- HoPo [I4/mmm]: PBEsol+SOC total magnetic moment per atom 0.00 μB/atom